Calculated properties

Calculations on a Si dangling bond (backed by two Si and one Ge) near the interface of SiO2 on Si0.75Ge0.25(110) strained to Si (0.8 Å into the Si0.75Ge0.25 from interface 2, total charge 0, reaction: Si• + HF → Si-F + H) with HSE06 + transition-state theory with a kT/h prefactor (remark: one path at one site in one model; the released atom ends up bonded, not free; not checked against measurements) yield a decadic logarithm of the forward rate constant in 1/s, corrected for zero-point energy, at 125 °C of -2.1, a decadic logarithm of the forward rate constant in 1/s, corrected for zero-point energy, at 400 °C of 4.2, a log10 of the backward rate constant in s⁻¹, including ZPE correction, at 125 °C of -1.7 and a log10 of the backward rate constant in s⁻¹, including ZPE correction, at 400 °C of 4.5.